Computed values

Sc$_{2}$SnO (space group P3$_{1}$21, no. 152), (01-12) slab by r²SCAN (remark: perhaps lowered by a distortion) -> surface energy γ 1.02 J m-2
Zr$_{3}$C$_{2}$Sb (space group P6$_{3}$/mmc, no. 194) by r2SCAN, with faces that a learned potential relaxed and DFT didn't -> E$_{form}$ of a 5 nm particle from MLFF-relaxed slabs not re-relaxed in DFT -0.692 eV per atom